Simulation summary

Compound	Case	Method	Remark	Result
tetragonal (P42/nmc) ZrO2 with Ge on 25% of the cation sites	stress-free, one quasi-random Zr24Ge8O64 cell	DFT (LDA)	the same calculation in r2SCAN+rVV10 missed its lab check; the tetragonal cell is distorted, and is tetragonal only on average	mean static permittivity (at fixed strain) 31.5; lowest principal static permittivity (at fixed strain) 20.5; middle principal static permittivity (at fixed strain) 35.8; highest principal static permittivity (at fixed strain) 38.4
periodic stack of TiO$_2$ and HfO$_2$ (100) layers sharing one rutile lattice	2 and 1 cation planes in turn, stress-free, space group Pnn2, the ideal rutile cell's axes, single domain at 0 K and fixed strain	DFT (LDA)	the same calculation in r2SCAN+rVV10 missed its lab check; the rutile cell can't hold a distortion that may lower it; the cell is polar, so this may be a frozen ferroelectric's response; undoped rutile TiO2 comes out much too soft	mean static permittivity 66.1; static permittivity normal to the layers 53.2; static permittivity along a 53.2; static permittivity along b 59.9; static permittivity along c 85.2
Pca2₁ Hf$_{0.5}$Zr$_{0.5}$O$_2$ with Ga on 3.12% and Ta on 3.12% of the cation sites	fully relaxed, single Hf$_{15}$Zr$_{15}$GaTaO$_{64}$ SQS	DFT (r2SCAN)	-	mean static permittivity (at fixed strain) 24.3; static permittivity along the long axis a (at fixed strain) 20.6; static permittivity along b (at fixed strain) 26.5; static permittivity along the polar axis c (at fixed strain) 25.6
Al-doped SrTiO$_3$ perovskite with 1 Al on Ti sites and 1 interstitial hydrogen per 4 f.u.	minimum-energy configuration among those sampled, fully optimized, P1 symmetry, a ≤ b ≤ c in pseudocubic notation, monodomain, clamped-cell response at 0 K	r2SCAN+rVV10 with PBEsol's Born charges and ε∞	this method missed its lab check; a very soft mode makes the permittivity uncertain along one axis; the cell is polar, so this may be a frozen ferroelectric's response; omits the quantum motion that keeps real SrTiO3 non-polar	mean static permittivity 165; static permittivity along a 47.7; static permittivity along b 381; static permittivity along c 66.3
t-HfO$_2$:Gd (P42/nmc) with 6.25% Gd on the cation sublattice and 1.56% charge-compensating V_O on the O sublattice	film constrained in plane to the (111) net of the polar phase, biaxially strained by -3%, own lowest-energy orientation, alloy modeled by one Hf$_{30}$Gd$_2$O$_{63}$ SQS	DFT (LDA)	the same calculation in r2SCAN+rVV10 missed its lab check; the tetragonal cell is distorted, and is tetragonal only on average	mean static permittivity (at fixed strain) 23.7; static permittivity normal to the film (at fixed strain, with its fourfold axis at about 55° to the film's normal) 25.4; lowest principal static permittivity (at fixed strain) 16.8; middle principal static permittivity (at fixed strain) 25.0; highest principal static permittivity (at fixed strain) 29.3
anatase-structured TiO$_2$	(001) film clamped to the lattice of SrVO3, space group I41/amd, the ideal anatase cell's axes a ≤ b, single domain at 0 K and fixed strain	DFT-PBEsol	the same calculation in r2SCAN+rVV10 missed its lab check	mean static permittivity 67.7; static permittivity normal to the film 29.0; static permittivity along a 87.0; static permittivity along b 87.0; static permittivity along c 29.0
polar orthorhombic (Pca21) ZrO2 with Se on 6.25% of the anion sites	supercell of Zr$_{32}$O$_{60}$Se$_4$, σ$_{ij}$ = 0 for all components	DFT (LDA)	-	mean static permittivity (at fixed strain) 27.4; static permittivity along the long axis a (at fixed strain) 24.0; static permittivity along b (at fixed strain) 26.8; static permittivity along the polar axis c (at fixed strain) 31.4
Ga/Ta co-substituted ZrO$_2$ (monoclinic, P21/c) with cation fractions of 12.5% and 12.5%, respectively	fully relaxed, single Zr$_{24}$Ga$_4$Ta$_4$O$_{64}$ SQS	DFT (LDA)	-	mean static permittivity (at fixed strain) 20.5; lowest principal static permittivity (at fixed strain) 17.1; middle principal static permittivity (at fixed strain) 21.3; highest principal static permittivity (at fixed strain) 23.0
monoclinic (P21/c) HfO2 with B on 6.25% of the cation sites and compensating vacancies on 1.56% of the O sites	stress-free, one quasi-random Hf30B2O63 cell	DFT (LDA)	-	mean static permittivity (at fixed strain) 16.3; lowest principal static permittivity (at fixed strain) 14.2; middle principal static permittivity (at fixed strain) 16.7; highest principal static permittivity (at fixed strain) 18.0
t-ZrO$_2$:Sb (P42/nmc) with 12.5% Sb on the cation sublattice and 3.12% charge-compensating V_O on the O sublattice	fully relaxed, single Zr$_{28}$Sb$_4$O$_{62}$ SQS	r2SCAN+rVV10	this method missed its lab check; the tetragonal cell is distorted, and is tetragonal only on average	mean static permittivity (at fixed strain) 36.8; lowest principal static permittivity (at fixed strain) 24.2; middle principal static permittivity (at fixed strain) 41.6; highest principal static permittivity (at fixed strain) 44.7
In-doped m-HfO$_2$ (P21/c), 12.5 cat% In, with 3.12% compensating O vacancies	fully relaxed, single Hf$_{28}$In$_4$O$_{62}$ SQS	hybrid DFT (HSE06)	-	mean static permittivity (at fixed strain) 16.4; lowest principal static permittivity (at fixed strain) 14.2; middle principal static permittivity (at fixed strain) 16.7; highest principal static permittivity (at fixed strain) 18.3
Te-doped m-Hf$_{0.5}$Zr$_{0.5}$O$_2$ (P21/c), 12.5 cat% Te	fully relaxed, single Hf$_{14}$Zr$_{14}$Te$_4$O$_{64}$ SQS	DFT-PBEsol	-	mean static permittivity (at fixed strain) 23.3; lowest principal static permittivity (at fixed strain) 20.0; middle principal static permittivity (at fixed strain) 24.0; highest principal static permittivity (at fixed strain) 25.9